PET-MAD-S 1.6 (machine-learned potential) predicts that a neutral Ag vacancy (site 2 of 3) in Mg4Ag3In (P4/mmm) (64-atom cell, from the pure elements) has a formation energy of 0.69 eV. GGA-PBEsol gives neutral zirconium on the aluminum site (Zr_Al) in ScZrTiAl (P4/nmm, #129) (32-atom cell, from the pure elements) a formation energy of 1.68 eV. SevenNet-l3i5 (machine-learned potential) gives neutral interstitial oxygen (O_i) in ScHf2Pt9 (P4/mmm, #123) (24-atom cell, from the pure elements) a formation energy of 0.14 eV. r²SCAN gives neutral scandium on the silver site (Sc_Ag) (site 2 of 3) in Sc6IrAg5 (C2/m, #12) (36-atom cell, from the pure elements) a formation energy of 1.23 eV. r2SCAN+SOC gives neutral palladium on the lanthanum site (Pd_La) in La2Pd3InSi4 (P-4m2, #115) (30-atom cell, from the pure elements) (remark: doubtful: it includes the strain energy of another functional's geometry) a formation energy of 3.98 eV. optB86b-vdW predicts that a neutral ruthenium vacancy defect (v_Ru) (next to 9 Al, 1 Ni and 4 Ru) in Ru2NiAgAl6 (Amm2, #38) (30-atom cell, from the pure elements) (remark: doubtful: it includes the strain energy of another functional's geometry) has a formation energy of 1.91 eV. LAK gives a neutral Zr-on-Ge antisite in ZrNbGe2Sb2 (P4mm) (24-atom cell, from the pure elements) (remark: doubtful: it includes the strain energy of another functional's geometry) a formation energy of 2.05 eV. HSE gives neutral hafnium on the rhodium site (Hf_Rh) (8-fold site) in Hf3Rh4In (R-3m, #166) (32-atom cell, from the pure elements) (remark: doubtful: it includes the strain energy of another functional's geometry) a formation energy of 3.42 eV. HSE gives a neutral molybdenum vacancy defect (v_Mo) (site 1 of 4) in TaMo7 (P4/mmm, #123) (32-atom cell, Ta-rich) (remark: doubtful: it includes the strain energy of another functional's geometry) a formation energy of 4.76 eV. r2SCAN+rVV10 gives neutral selenium on the platinum site (Se_Pt) (site 1 of 5) in Pt5SSe8Te (P3m1, #156) (45-atom cell, from the pure elements) a formation energy of 1.91 eV. r2SCAN+D3(BJ) predicts that a neutral iodine vacancy defect (v_I) in ZrCl2I2 (P2/c, #13) (30-atom cell, from the pure elements) has a formation energy of 2.45 eV. GGA-PBEsol gives neutral chromium on the gallium site (Cr_Ga) in CrPt6Ga (P4/mmm, #123) (32-atom cell, from the pure elements) a formation energy of 0.85 eV. HSE predicts that a neutral titanium vacancy defect (v_Ti) (site 2 of 2) in SrPbTi2O6 (C2/m, #12) (40-atom cell, from the pure elements) (remark: doubtful: it includes the strain energy of another functional's geometry) has a formation energy of 11.65 eV. rMS-RPBEl predicts that a neutral Zn vacancy in Mg4Rh5Zn (P4/mmm) (40-atom cell, from the pure elements) (remark: doubtful: it includes the strain energy of another functional's geometry) has a formation energy of 3.05 eV. vdW-DF-C09 predicts that neutral tellurium on the cadmium site (Te_Cd) (site 2 of 3) in PbCdSeTe (P1, #1) (36-atom cell, from the pure elements) (remark: doubtful: it includes the strain energy of another functional's geometry) has a formation energy of 1.28 eV. LAK predicts that a neutral tin vacancy defect (v_Sn) in SnGe5Si2 (Pmm2, #25) (32-atom cell, from the pure elements) (remark: doubtful: it includes the strain energy of another functional's geometry) has a formation energy of 2.64 eV. r²SCAN predicts that a neutral Mg-on-Ca antisite (next to 3 Ag, 6 Ca and 5 Mg) in Ca3Mg2Ag (C2/m) (36-atom cell, from the pure elements) has a formation energy of 0.35 eV. AM05 predicts that a neutral oxygen vacancy defect (v_O) in Zr4O (Pm-3m, #221) (40-atom cell, O-rich) (remark: doubtful: it includes the strain energy of another functional's geometry) has a formation energy of 6.21 eV. LDA predicts that a neutral O vacancy (next to 1 Mg and 2 Si) in a sheet of MgSnSi2O6 (30-atom cell, from the pure elements) (remark: doubtful: it includes the strain energy of another functional's geometry) has a formation energy of 6.61 eV. GGA-PBEsol gives a neutral rubidium vacancy defect (v_Rb) in RbNaZnS2 (C2/c, #15) (30-atom cell, from the pure elements) a formation energy of 2.99 eV. HSE predicts that a neutral Al vacancy (next to 4 Al, 4 Ir and 4 Pt) in IrPt2Al3 (I4/mmm) (24-atom cell, from the pure elements) (remark: doubtful: it includes the strain energy of another functional's geometry) has a formation energy of 2.31 eV. HSE predicts that neutral interstitial hydrogen (H_i) in IrRh4Al5 (P4/mmm, #123) (40-atom cell, from the pure elements) (remark: doubtful: it includes the strain energy of another functional's geometry) has a formation energy of 1.49 eV. r2SCAN+D3(BJ)-ATM gives a neutral scandium vacancy defect (v_Sc) in Sc3InS (Pm-3m, #221) (40-atom cell, from the pure elements) (remark: doubtful) a formation energy of 1.02 eV. OFR2 predicts that a neutral silicon vacancy defect (v_Si) (next to 1 Ni, 3 Si and 3 Ti) in TiNi2Si6 (P-3m1, #164) (36-atom cell, from the pure elements) (remark: doubtful: it includes the strain energy of another functional's geometry) has a formation energy of 1.11 eV.